Calculated properties

formula, symmetry, system, functional, result
ordered Zn0.75Cd0.25Cl2, R-3m, "neutral Cd_Zn center, cell size N_atoms = 24", r2SCAN+D3(BJ), mean outward shift of the defect site's first shell of neighbours 0.128 Å; largest shift of a host atom 0.140 Å
ordered InAs0.5Sb0.5, P3m1, -, r2SCAN meta-GGA, lattice constant a 4.479 Å; lattice constant c 21.99 Å
IrCoSi2 (001) surface, P21, slab thickness = 4.6 Å, GGA-PBEsol, mean distance to the nearest neighbour 2.312 Å; distance between the film's outermost nuclei 2.846 Å; shortest distance between two atoms 2.266 Å
ZrSi3O8, Fmm2, -, GGA-PBE, formation energy -2.9 eV/atom